Simulation summary

crystal, symmetry, system, method, Nb magnetic moment at the saddle point [μB]
IrAl, "Pm-3m, #221", "niobium diffusing by the vacancy mechanism, occupying the Ir lattice site, associated with a missing Ir atom", RPBE on r²SCAN geometries, 0.49